| Formula | Space group | Method | Direction-averaged hole mass m_h (harmonic mean) [mₑ] |
|---|---|---|---|
| orthorhombic zinc aluminate | Cmcm | LDA | 1.458 |